DFT results

transition-state theory on r2SCAN+rVV10 predicts that one HCl molecule in amorphous SiOCN with 11% H (modelled as Si40O40N18C10H14) (remark: not checked against measurements; the glass is a bond-switching model; may hold only below about 10^3 Pa; for the intact gas, which may also react with the glass; uncertain by an order of magnitude or more; a real film may be far more permeable) has a median log10 gas permeability over 5 cells (mol·m⁻¹·s⁻¹·Pa⁻¹, dilute limit, 25 °C) of -34.4.
transition-state theory on r2SCAN+rVV10 gives one CO2 molecule in OSG network (SiCOH) of composition Si27C18O45H54 with 1.5 silicon atoms per CH3 group (at the migration bottleneck of one glass model, centred 1.99 Å from the nearest atom before gas insertion, tightest contact 2.29 Å from guest O to host H) (remark: not checked against measurements; the glass is a bond-switching model; one of the path's saddles is unconfirmed, so the barrier may be too low; a lower path may be missing; uncertain by an order of magnitude or more; a real film may be far more permeable) a log₁₀[P/(mol m⁻¹ s⁻¹ Pa⁻¹)] (that cell, dilute gas, 25 °C) of -15.4, a log₁₀[P/(mol m⁻¹ s⁻¹ Pa⁻¹)] (that cell, dilute gas, 200 °C) of -15.2 and a log₁₀[P/(mol m⁻¹ s⁻¹ Pa⁻¹)] (that cell, dilute gas, 400 °C) of -15.1.
transition-state theory on r2SCAN+rVV10 predicts that one Ne atom in amorphous SiO2 network averaging 1/6 OH group per Si atom (model stoichiometry Si36O75H6) (bottleneck geometry for a single cell: centre to nearest atom of the empty glass 2.15 Å, ring composition 7 Si and 7 O, shortest guest–glass separation Ne···O 2.52 Å) (remark: not checked against measurements; the glass is a bond-switching model; uncertain by an order of magnitude or more; a real film may be far more permeable) has a log₁₀[P/(mol m⁻¹ s⁻¹ Pa⁻¹)] (that cell, dilute gas, 25 °C) of -17.3, a log₁₀[P/(mol m⁻¹ s⁻¹ Pa⁻¹)] (that cell, dilute gas, 200 °C) of -16.0 and a log₁₀[P/(mol m⁻¹ s⁻¹ Pa⁻¹)] (that cell, dilute gas, 400 °C) of -15.2.
transition-state theory on r2SCAN+rVV10 gives one CO2 molecule in amorphous SiO2 (at one cell's bottleneck, in a ring of 7 Si and 7 O atoms, centred 2.06 Å from the nearest atom of the undisturbed glass, closest contact C to O 2.55 Å) (remark: not checked against measurements; a learned potential made the glass; uncertain by an order of magnitude or more; a real film may be far more permeable) a log₁₀[P/(mol m⁻¹ s⁻¹ Pa⁻¹)] (that cell, dilute gas, 200 °C) of -22.4, a log₁₀[P/(mol m⁻¹ s⁻¹ Pa⁻¹)] (that cell, dilute gas, 400 °C) of -20.5 and a log₁₀[P/(mol m⁻¹ s⁻¹ Pa⁻¹)] (that cell, dilute gas, 900 °C) of -18.3.
transition-state theory on r2SCAN+rVV10 predicts that one CH4 molecule in Si28B24N54C8H10 model of amorphous SiBCN with 8 at.% hydrogen (passing through a ring of 7 Si, 2 B and 9 N at one cell's bottleneck, centered 1.58 Å from the nearest atom of the glass before gas insertion, closest approach H to H 1.57 Å) (remark: not checked against measurements; the glass is a bond-switching model; may hold only below about 10^5 Pa; for the intact gas, which may also react with the glass; uncertain by an order of magnitude or more; a real film may be far more permeable) has a log₁₀[P/(mol m⁻¹ s⁻¹ Pa⁻¹)] (that cell, dilute gas, 25 °C) of -29.5.
transition-state theory on r2SCAN+rVV10 predicts that one Cl2 molecule in B- and P-doped silica glass with B:P:Si = 3:2:14 (simulated as Si28B6P4O75) (migration bottleneck in a single cell, within a ring of 6 Si, 1 B, 1 P and 8 O, nearest atom of the unperturbed glass 1.83 Å from the center, Cl–O the shortest contact at 2.69 Å) (remark: not checked against measurements; the glass is a bond-switching model; a lower path may be missing; uncertain by an order of magnitude or more; a real film may be far more permeable) has a log₁₀[P/(mol m⁻¹ s⁻¹ Pa⁻¹)] (that cell, dilute gas, 200 °C) of -31.8, a log₁₀[P/(mol m⁻¹ s⁻¹ Pa⁻¹)] (that cell, dilute gas, 400 °C) of -27.1 and a log₁₀[P/(mol m⁻¹ s⁻¹ Pa⁻¹)] (that cell, dilute gas, 900 °C) of -22.2.
transition-state theory on r2SCAN on r2SCAN+rVV10 geometries gives one CO molecule in organosilicate glass (SiCOH) with CH3/Si = 1 (Si22C22O33H66 model) (remark: not checked against measurements; the glass is a bond-switching model; may be too low, as a cell with no path isn't counted; uncertain by an order of magnitude or more; a real film may be far more permeable; in some cells a lower path may be missing, or the top is approximate, as no saddle converged, or what the saddle joins is unconfirmed) a median log10 gas permeability over 4 cells (mol·m⁻¹·s⁻¹·Pa⁻¹, dilute limit, 25 °C) of -21.7, a median log10 gas permeability over 4 cells (mol·m⁻¹·s⁻¹·Pa⁻¹, dilute limit, 200 °C) of -19.1 and a median log10 gas permeability over 4 cells (mol·m⁻¹·s⁻¹·Pa⁻¹, dilute limit, 400 °C) of -17.8.
transition-state theory on PBE0-D3(BJ) on r2SCAN+rVV10 geometries predicts that one NH3 molecule in H-free a-SiO_xC_y with 9 at.% C (cell composition Si42C10O64) (remark: not checked against measurements; the glass is a bond-switching model; may hold only below about 10^-3 Pa; for the intact gas, which may also react with the glass; uncertain by an order of magnitude or more; a real film may be far more permeable; in some cells a lower path may be missing) has a median log10 gas permeability over 5 cells (mol·m⁻¹·s⁻¹·Pa⁻¹, dilute limit, 25 °C) of -21.1.
transition-state theory on r2SCAN+rVV10 gives one CO2 molecule in phosphosilicate glass (P/Si molar ratio 0.125, simulated as Si32P4O74) (bottleneck geometry for a single cell: centre to nearest atom of the empty glass 2.03 Å, ring composition 12 Si and 12 O, shortest guest–glass separation C···O 2.42 Å) (remark: not checked against measurements; the glass is a bond-switching model; may hold only below about 10^4 Pa; uncertain by an order of magnitude or more; a real film may be far more permeable) a log₁₀[P/(mol m⁻¹ s⁻¹ Pa⁻¹)] (that cell, dilute gas, 25 °C) of -25.2.
transition-state theory on rev-vdW-DF2 on r2SCAN+rVV10 geometries predicts that one Ar atom in amorphous organosilicate dielectric (SiCOH) with a CH2 bridge fraction of 0.25 (model composition Si32C16O48H32) (remark: not checked against measurements; the glass is a bond-switching model; may hold only below about 10^5 Pa; uncertain by an order of magnitude or more; a real film may be far more permeable) has a median log10 gas permeability over 5 cells (mol·m⁻¹·s⁻¹·Pa⁻¹, dilute limit, 25 °C) of -27.6.
transition-state theory on r2SCAN+rVV10 predicts that one triplet O2 molecule in fluorosilicate glass (SiOF) with 7 atomic percent fluorine (model composition Si36F8O68) (at the migration bottleneck of one glass model, centred 2.51 Å from the nearest atom before gas insertion, tightest contact 2.64 Å from guest O to host F) (remark: not checked against measurements; the glass is a bond-switching model; the search can miss sites where the gas takes an electron or reacts; uncertain by an order of magnitude or more; a real film may be far more permeable) has a log₁₀[P/(mol m⁻¹ s⁻¹ Pa⁻¹)] (that cell, dilute gas, 25 °C) of -15.2, a log₁₀[P/(mol m⁻¹ s⁻¹ Pa⁻¹)] (that cell, dilute gas, 200 °C) of -15.0, a log₁₀[P/(mol m⁻¹ s⁻¹ Pa⁻¹)] (that cell, dilute gas, 400 °C) of -14.8 and a log₁₀[P/(mol m⁻¹ s⁻¹ Pa⁻¹)] (that cell, dilute gas, 900 °C) of -14.5.
transition-state theory on r2SCAN+rVV10 predicts that one NO molecule in Si40C44H60 model of a-SiC:H at 42 at% H (diffusion bottleneck in one simulation cell, ring of 9 Si + 9 C, center 1.74 Å from the nearest unperturbed host atom, closest contact d(O–H) = 1.89 Å) (remark: not checked against measurements; the glass is a bond-switching model; the search can miss sites where the gas takes an electron or reacts; for the intact gas, which may also react with the glass; the gas is partly an ion, which semilocal DFT favours; the barrier is only a lower bound for its path; a lower path may be missing; uncertain by an order of magnitude or more; a real film may be far more permeable) has a log₁₀[P/(mol m⁻¹ s⁻¹ Pa⁻¹)] (that cell, dilute gas, 25 °C) of -38.1, a log₁₀[P/(mol m⁻¹ s⁻¹ Pa⁻¹)] (that cell, dilute gas, 200 °C) of -29.9 and a log₁₀[P/(mol m⁻¹ s⁻¹ Pa⁻¹)] (that cell, dilute gas, 400 °C) of -25.7.